According to HSE06, MnS<sub>2</sub>O<sub>6</sub>F<sub>2</sub> (space group P-3, trigonal) has a theoretical minimum direct band gap of 6.49 eV.
At the r2SCAN level, Au<sub>6</sub>GaGe (space group P-1, triclinic) shows an interband imaginary permittivity ε″ at 3 eV of 12 and an interband imaginary permittivity ε″ at 5 eV of 5.6.
According to r2SCAN, CaYRh<sub>2</sub>In<sub>4</sub> (space group Amm2, orthorhombic) has a small-sphere absorption in water over the 400–700 nm range of 18 μm²/μm³ and a small-sphere absorption in water over the 700–1350 nm range of 6.4 μm²/μm³.
According to r2SCAN, BaScNi<sub>4</sub>P<sub>4</sub> (space group P4/mmm, tetragonal) has a maximum ρλ over the transport axes of 24.0 ×10⁻¹⁶ Ω m².
According to r2SCAN, SrPd2GeSb (space group P4/nmm) has a real permittivity ε′ at 633 nm of -8.9 and an absorptive part ε<sub>2</sub> of the complex permittivity for 633 nm light of 9.2.
At the r2SCAN+rVV10 level, CsTiSbO<sub>4</sub> (space group P2<sub>1</sub>/m, monoclinic) shows a ΔE(VB1–VB2) of 0.47 eV.
According to r2SCAN+rVV10, Sr<sub>2</sub>CaSnO (space group P4/mmm, tetragonal) has a solar absorptance α<sub>s</sub> (opaque) of 65 %, a visible transmittance T<sub>vis</sub> at a film thickness of 10 nm of 42 %, a hyperbolic window width of 0.00 eV and an average imaginary part of the interband relative permittivity (800–2500 nm) of 7.3.
At the r2SCAN level, Tm<sub>2</sub>Ni<sub>2</sub>Sn (space group P4/mbm, tetragonal) shows a Sn 5p PDOS per atom integrated over occupied states of 3.0 and a mean energy of the filled tin 5p states measured from the Fermi level of -2.94 eV.
At the r2SCAN+rVV10 level, BaZrBi<sub>2</sub> (space group R-3m, rhombohedral) shows an abs(C<sub>Q</sub>) for Zr of 9.76 MHz, a highest nuclear quadrupole resonance frequency of zirconium of 2.93 MHz, a zz component of the Bi electric-field-gradient tensor in its principal axis system of -6.84 ×10²¹ V/m², a η<sub>Q</sub>(Bi) of 0.00, an abs(C<sub>Q</sub>) for Bi of 69.8 MHz and a highest nuclear quadrupole resonance frequency of bismuth of 11.6 MHz.
According to r2SCAN+U, BaFeBP2O9 (space group P-1) has a stiffness coefficient c<sub>11</sub> of 150 GPa, a stiffness coefficient c<sub>12</sub> of 59.3 GPa, a stiffness coefficient c<sub>13</sub> of 66.2 GPa, a stiffness coefficient c<sub>22</sub> of 145 GPa, a stiffness coefficient c<sub>23</sub> of 79.9 GPa and a stiffness coefficient c<sub>33</sub> of 128 GPa.
At the r2SCAN+rVV10 level, AgSbSe (space group Pnma, orthorhombic) shows an electron effective mass for density of states calculations of 0.78 m_e, a N<sub>c</sub> at 300 K of 1.7e+19 cm⁻³, an energy distance from the lowest conduction band to the next of 0.00 eV, a hole effective mass of 0.28 m_e, a hole density-of-states effective mass of 0.40 m_e and a N<sub>V</sub> (300 K) of 6.3e+18 cm⁻³.
At the r2SCAN level, VNi6Al (space group P4/mmm) shows a CIE 1976 lightness of 87, an a* value of -2, a color parameter b* of 3 and a C* (CIELAB color) of 3.
At the r2SCAN level, Fe8Co2Ni (space group C2/m) shows a Fe 3d PDOS at E<sub>F</sub> (states/eV/Fe atom) of 0.36, a Co 3d PDOS at E<sub>F</sub> (states/eV/Co atom) of 0.27 and a Ni 3d PDOS at E<sub>F</sub> (states/eV/Ni atom) of 0.80.
At the r2SCAN level, Pt<sub>2</sub>PdGa (space group Fmmm, orthorhombic) shows an unscreened free-carrier plasma energy ħω_p of 4.36 eV, a minimum Drude plasma frequency over polarization directions of 4.05 eV, a localised surface plasmon Q factor (−ε<sub>1</sub>/ε<sub>2</sub>) for 633 nm light of 0.06, a solar absorptance α<sub>s</sub> (opaque) of 38 %, a visible transmittance T<sub>vis</sub> at a film thickness of 10 nm of 15 % and an average imaginary part of the interband relative permittivity (800–2500 nm) of 39.
At the r2SCAN level, CaZnSi (space group P6<sub>3</sub>/mmc, hexagonal) shows a CIE 1976 lightness of 77, an a* value of -8, a color parameter b* of 16 and a C* (CIELAB color) of 17.
At the r2SCAN level, Ca<sub>3</sub>Pt<sub>2</sub>Sb<sub>3</sub> (space group Cmcm, orthorhombic) shows a Ca 3d PDOS at E<sub>F</sub> (states/eV/Ca atom) of 0.16, a Pt 5d PDOS at E<sub>F</sub> (states/eV/Pt atom) of 0.23, a Sb 5s PDOS at E<sub>F</sub> (states/eV/Sb atom) of 0.024 and a Sb 5p PDOS at E<sub>F</sub> (states/eV/Sb atom) of 0.29.
According to r2SCAN+U shifted to the HSE06 gap, TiV(PO<sub>4</sub>)<sub>2</sub> (space group P1, triclinic) has a refractive index at 589 nm at 34° to the c axis of 1.83, an index of refraction at 589 nm along a principal axis tilted 54° from a of 1.95 and a n(589 nm) at 55° from the b axis of 1.96.
According to r2SCAN+rVV10, Sr<sub>3</sub>Ce<sub>2</sub>ZrAs<sub>6</sub> (space group C2/m, monoclinic) has an electron m* at 16° relative to the a–b plane normal of 12 m_e, an electron m* (∥ b) of 16 m_e and an electron mass 16° off the a-axis of 17 m_e.
At the r2SCAN level, Pt<sub>2</sub>HfAl (space group P6<sub>3</sub>/mmc, hexagonal) shows a Hf 5d PDOS per atom integrated over occupied states of 2.8, a mean energy of the filled hafnium 5d states measured from the Fermi level of -3.00 eV, a Pt 5d PDOS per atom integrated over occupied states of 8.9, a mean energy of the filled platinum 5d states measured from the Fermi level of -4.02 eV, an Al 3p PDOS per atom integrated over occupied states of 2.4 and a mean energy of the filled aluminum 3p states measured from the Fermi level of -3.63 eV.
At the r2SCAN level, Zr8Co2C (space group C2/m) shows a small-sphere absorption in water over the 400–700 nm range of 14 μm²/μm³ and a small-sphere absorption in water over the 700–1350 nm range of 4.8 μm²/μm³.
According to r2SCAN, LaRh<sub>2</sub>Si<sub>2</sub> (space group P4/nmm, tetragonal) has a CIE 1976 lightness of 73, an a* value of 6, a color parameter b* of 3 and a C* (CIELAB color) of 6.
According to HSE06, KLuSiS<sub>4</sub> (space group P2<sub>1</sub>, monoclinic) has a theoretical VBM–CBM gap of 3.99 eV.
According to r2SCAN+rVV10, Y<sub>6</sub>InGe<sub>2</sub>Se<sub>3</sub> (space group C2/m, monoclinic) has an Y 4d PDOS per atom integrated over occupied states of 2.0, a mean energy of the filled yttrium 4d states measured from the Fermi level of -2.66 eV, an In 5s PDOS per atom integrated over occupied states of 1.2, a mean energy of the filled indium 5s states measured from the Fermi level of -5.51 eV, an In 5p PDOS per atom integrated over occupied states of 2.3 and a mean energy of the filled indium 5p states measured from the Fermi level of -1.26 eV.
According to r2SCAN, ZrNi<sub>4</sub>As<sub>2</sub> (space group P4<sub>2</sub>/mnm, tetragonal) has a stiffness coefficient c<sub>11</sub> of 257 GPa, a stiffness coefficient c<sub>12</sub> of 142 GPa, a stiffness coefficient c<sub>13</sub> of 149 GPa, a stiffness coefficient c<sub>33</sub> of 291 GPa, a stiffness coefficient c<sub>44</sub> of 79.8 GPa and a stiffness coefficient c<sub>66</sub> of 81.0 GPa.
According to r2SCAN, TlAgO(SeO<sub>4</sub>) (space group C2/c, monoclinic) has a cell volume per atom of 14.7 Å^3/atom.
According to r2SCAN+U, Mn<sub>3</sub>Fe<sub>2</sub>Cr(PO<sub>4</sub>)<sub>6</sub> (space group P1, triclinic) has a cell volume per atom of 11.8 Å^3/atom.
At the r2SCAN+U level, Cs2Cu3SnF12 (space group R-3m) shows a magnetization M of 0.00 μ_B/atom.
According to r2SCAN, Y<sub>3</sub>Ir<sub>2</sub>Si<sub>2</sub> (space group Pbcm, orthorhombic) has an Y 4d PDOS at E<sub>F</sub> (states/eV/Y atom) of 0.57, an Ir 5d PDOS at E<sub>F</sub> (states/eV/Ir atom) of 0.25 and a Si 3p PDOS at E<sub>F</sub> (states/eV/Si atom) of 0.24.
At the r2SCAN+rVV10 level, K<sub>3</sub>Ag<sub>3</sub>As<sub>2</sub> (space group R-3m, rhombohedral) shows an electron effective mass for density of states calculations of 0.42 m_e, a N<sub>c</sub> at 300 K of 6.9e+18 cm⁻³, an energy distance from the lowest conduction band to the next of 0.95 eV, a hole effective mass of 0.90 m_e, a hole density-of-states effective mass of 1.4 m_e and a N<sub>V</sub> (300 K) of 4.4e+19 cm⁻³.
At the r2SCAN level, Li3Pd3Zn2 (space group R3m) shows a Drude plasma frequency of 5.60 eV, a Fermi-surface rms average of v<sub>F</sub> of 6.91 ×10⁵ m/s, a λ × ρ<sub>0</sub> of 12.1 ×10⁻¹⁶ Ω m², an ω<sub>p</sub>,min of 5.56 eV, a maximum Drude plasma frequency of 5.62 eV and a product of resistivity and electron mean free path along the most favourable axis of 11.9 ×10⁻¹⁶ Ω m².
At the r2SCAN level, Pt<sub>2</sub>ZnSi<sub>2</sub> (space group C2/m, monoclinic) shows a bulk elastic modulus of 160 GPa.
According to r2SCAN, NdSb<sub>5</sub>O<sub>12</sub> (space group R-3m, rhombohedral) has a ΔE(VB1–VB2) of 0.06 eV.